First-principles data

According to DFT (r2SCAN), Sn3Ir8Ti13O3 (No. 166) has a density of 10.46 g/cm³, an energy above competing phases of 89 meV/atom, a cohesive energy of 6.22 eV/atom and a states at Fermi level of 0.78 per eV per atom. According to DFT (r2SCAN), the (010) surface of Ba2BiO2(AsO4) (Cmc21) has a surface energy of 0.49 J/m². According to r²SCAN+U, Fe2SrBa2O6 (No. 139) has a largest atomic moment of 3.75 μB, a magnetisation of 0.00 T and a lead of parallel spins over the best other order of -179 meV per magnetic atom. According to r²SCAN+rVV10, Cd2MgSe3 (No. 36) has a formation energy of -0.97 eV per atom. According to hybrid DFT (HSE06), CrAl3Ac4O12 (No. 123) has a calculated band gap of 4.47 eV. According to RPBE, Pt2InGa (P21/m) (slab: large) (remark: −0.41 eV on another face) has an adsorption energy of H less that of S by RPBE of -0.06 eV. Experimentally, AlF3 (R-3c) has a formation enthalpy of -1510.4 kJ/mol (single crystal, 298.15 K, fluorine combustion calorimetry). According to DFT (r2SCAN), AlF3 (No. 11) has a formation energy of -3.84 eV per atom. At the DFT (r2SCAN) level, InHgCuK2S4 (No. 15) shows a magnetic moment of 0.00 μB per atom.